Computed values

gaseous W(PF3)4, name: tetrakis(trifluorophosphine)tungsten | ωB97M-V without VV10//ωB97X-D3(BJ) (remark: not checked against measurements) | mean static electronic polarisability: 21.0 Å³